Computed values

With HSE06 on r²SCAN+rVV10 geometries, we obtain for an isolated slab with 8 metal-atom layers built from bulk P42/nmc HfO2 in the (112) orientation (planes indexed in a 3.6 Å × 3.6 Å × 5.2 Å cell, no surface passivation, after in-plane cell relaxation, using pre-relaxation areas) (remark: not checked against measurements; the film left that phase as it relaxed, and what it became depends on the search) a slab energy in excess of the bulk crystal divided by the total area of both surfaces of 1.125 J/m², a total energy relative to the bulk m-phase (P21/c) of 474.0 meV per cation and an absolute value of the vacuum-level discontinuity across the film of 0.02 eV.

Calculations on a free-standing (111) film of 3 cation layers cut from polar orthorhombic (Pca21) Hf0.5Zr0.5O2 (polar axis c, Hf and Zr in alternate planes, bare) with HSE06 on r²SCAN+rVV10 geometries (remark: not checked against measurements; includes the effect of the field from its faces' net charge) yield a slab energy in excess of the bulk crystal divided by the total area of both surfaces of 1.234 J/m² and a total energy relative to the bulk m-phase (P21/c) of 649.1 meV per cation.

Calculations on a (111) slab in vacuum with 5 cation layers cleaved from bulk cubic ZrO2 (space group P-43m) (45 Å² surface cell, 2 × (one O swapped for 2 F) on each of the top and bottom faces) with PBEsol on r²SCAN+rVV10 geometries (remark: not checked against measurements; the film left that phase as it relaxed, and what it became depends on the search) yield an area-normalized excess energy ΔE/2A (average of both faces, relative to the crystal and free HF and H2O at 0 K) of -0.333 J/m², a ΔE vs. bulk m-phase (P21/c) and free HF and H2O at 0 K of 6.4 meV per cation and an absolute value of the vacuum-level discontinuity across the film of 0.00 eV.